Simulation summary

According to ωB97M-V//r²SCAN+rVV10, the reaction O-H* + HfCp(NMe2)3 → O-Hf(C5H5)(NMe2)2* + HNMe2 (HfCp(NMe2)3 = (cyclopentadienyl)tris(dimethylamido)hafnium) at a full inhibitor layer of bis(dimethylamino)dimethylsilane (bound by SiMe2(NMe2)2 + H* → SiC4H12N* + C2H7N; 2.1 per nm²) on amorphous SiO2 with 4.1 OH per 100 Å² of surface (1.45 nm² supercell) (remark: not checked against measurements; an unconfirmed saddle; one patch of a glass that a learned potential made; the slab has a lower form) has a ΔE‡ relative to the separated reactants of -0.56 eV, an Ea from the adsorbed state of 0.37 eV and a ΔETS, inhibited minus uninhibited surface, each at its best site of 1.15 eV.
According to optB88-vdW//r²SCAN+rVV10, the reaction Ru(tmm)(CO)3 → C7H5O3Ru* + H* (by C-H scission; Ru(tmm)(CO)3 = tricarbonyl(trimethylenemethane)ruthenium) at a full inhibitor layer of 3-hexyne (bound by hexyne → C6H9* + ½ H2; 3.2 per nm²) on clean Ru(0001) (1.57 nm² supercell) (remark: not checked against measurements; the inhibitors move aside, over an unknown barrier) has a ΔE‡ relative to the separated reactants of 1.60 eV, an Ea from the adsorbed state of 2.13 eV, a ΔETS, inhibited minus uninhibited surface, each at its best site of 4.33 eV and a final-state energy with products adsorbed, relative to reactants at infinite separation of 0.72 eV.
According to r²SCAN+rVV10, the reaction N-H* + HfCl4 → N-HfCl3* + HCl at a full inhibitor layer of benzenethiol (bound by PhSH + NH2* → C6H5S* + NH3; 3.4 per nm²) on amorphous Si3N4 surface with 4.3 NH2 nm⁻² and 4.3 NH nm⁻² (1.16 nm² supercell) (remark: not checked against measurements; its edge-sharing tetrahedra may be unusually reactive; one patch of a glass that a learned potential made; the slab has a lower form) has a ΔE‡ relative to the separated reactants of 1.31 eV, an Ea from the adsorbed state of 1.78 eV, a ΔETS, inhibited minus uninhibited surface, each at its best site of 2.60 eV, a final-state energy with products adsorbed, relative to reactants at infinite separation of 1.31 eV and a ΔE, separated reactants → separated products of 1.54 eV.
According to r²SCAN+rVV10, the reaction HfCp(OMe)3 → C8H13HfO3* + H* (by C-H scission; HfCp(OMe)3 = (cyclopentadienyl)trimethoxohafnium) at a full inhibitor layer of bis(dimethylamino)dimethylsilane (bound by SiMe2(NMe2)2 → SiC4H12N* + C2H6N*; 1.3 per nm²), less one molecule per cell, on clean W(110) (1.48 nm² supercell) (remark: not checked against measurements) has a ΔE‡ relative to the separated reactants of -2.72 eV, an Ea from the adsorbed state of 0.10 eV, a ΔETS, inhibited minus uninhibited surface, each at its best site of 0.57 eV and a final-state energy with products adsorbed, relative to reactants at infinite separation of -3.86 eV.
According to rev-vdW-DF2//r²SCAN+rVV10, the reaction O-H* + MoCl5 → O-MoCl4* + HCl at a full inhibitor layer of butylphosphonic acid (bound by BuPO3H2 + OH* → PC4H10O3* + H2O; 3.3 per nm²) on amorphous HfO2 with 6.7 OH per 100 Å² of surface (1.19 nm² supercell) (remark: not checked against measurements; a higher saddle may lie on the way; an unconfirmed saddle; one patch of a glass that a learned potential made) has a ΔE‡ relative to the separated reactants of 0.48 eV, an Ea from the adsorbed state of 1.00 eV and a ΔETS, inhibited minus uninhibited surface, each at its best site of 2.12 eV.